DFT results

Task: estimate the transition-state theory on optB88-vdW//r²SCAN+rVV10 (no better than guessing on published processes) result for the initial uptake of tetrakis(dimethylamido)hafnium after the inhibitor acetylacetone (enol) (100 Pa; a full layer wherever it stays) on W(110) (bare) against a-Si3N4 terminated by NH2 at 4.3 per nm² and NH at 4.3 per nm² (partial pressure of the precursor: 10 Pa) (remark: r2SCAN+rVV10 missed its lab check on sticking probabilities; first steps on ideal surfaces, not a film's selectivity; one patch of a glass that a learned potential made; the limits are for a further step that takes 1 s or no time; the slab has a lower form; this approach missed its lab check on selectivity; uptake on W(110) may be too high).
Answer: lower limit of log10 of the uptake-rate ratio W(110)/Si3N4 at 150 °C 42.6, lower limit of log10 of the uptake-rate ratio W(110)/Si3N4 at 250 °C 34.4, lower limit of log10 of the uptake-rate ratio W(110)/Si3N4 at 350 °C 28.9, upper bound for the uptake rate on W(110) relative to that on Si3N4, as log10, at 150 °C 47.3, upper bound for the uptake rate on W(110) relative to that on Si3N4, as log10, at 250 °C 38.3 and upper bound for the uptake rate on W(110) relative to that on Si3N4, as log10, at 350 °C 32.1